Within the RPA on the bulk modulus (on r²SCAN's orbitals), PdTl₂ (space group I4/mcm) is found to have a RPA bulk modulus of 75 GPa.
defect chalcopyrite zinc aluminum telluride was studied in the RPA on the bulk modulus (on r²SCAN's orbitals), where its RPA bulk modulus equals 36 GPa.